Computed values

the LiCaBi (100) surface in Pnma, No. 62 (film thickness 11.5 Å) was studied in DFT (PBEsol) (remark: doubtful: the cell's symmetry or starting geometry may have kept it from a lower structure), where its electron affinity (EA) equals 3.0 eV. The (110) surface of Ba2CaSeO6 in Fm-3m (5.8 Å film) was studied in r2SCAN meta-GGA, where its electron affinity (EA) equals 2.6 eV. Within HSE06 hybrid DFT, the (100) surface of RbCa2Cl5 in Immm (10.5 Å film) is found to have an electron affinity (EA) of 1.7 eV. Within r2SCAN meta-GGA, the Pb4CdS5 (100) surface in Immm, No. 71 (film thickness 8.2 Å) is found to have an electron affinity (EA) of 3.2 eV. Within HISS, a free-standing 2D crystal of ScOCl is found to have an electron affinity (EA) of 3.0 eV. the Cd5OS4 (100) surface in I-4m2, No. 119 (film thickness 4.1 Å) was studied in HISS (remark: doubtful: the cells may differ in a second way, such as a distortion that only some of them made, so their differences needn't come from the stated change), where its electron affinity (EA) equals 3.6 eV. Within BEEF-vdW, a free-standing 2D crystal of VOF3 is found to have an electron affinity (EA) of 6.5 eV. The (11-20) surface of InB3N4 in P3m1 (4.1 Å film) was studied in DFT (PBEsol), where its electron affinity (EA) equals 4.6 eV. Within r2SCAN meta-GGA, the BaHfP2 (11-20) surface in R-3m, No. 166 (film thickness 7.8 Å) is found to have an electron affinity (EA) of 2.8 eV. Within vdW-DF3-opt2, the Zn4SSe2Te (11-20) surface in R3m, No. 160 (film thickness 8.0 Å) is found to have an electron affinity (EA) of 4.1 eV. Within r²SCAN+D3(BJ)-ATM, the YHOSe (100) surface in P21/m, No. 11 (film thickness 5.1 Å) is found to have an electron affinity (EA) of 2.7 eV. Within PBEsol+U, the ScInCrF6 (100) surface in C2, No. 5 (film thickness 8.7 Å) is found to have an electron affinity (EA) of 2.9 eV.